Computed values

With r2SCAN meta-GGA, we obtain for intermetallic HfZrCo₂Zn (#44) a B0 of 148 GPa.

Calculations on TaHfCN (#160) with r2SCAN meta-GGA yield a CIELAB lightness of 89, a CIE 1976 a* coordinate of -6, a yellowness (b*) of 26 and a metric chroma C*ab of 26.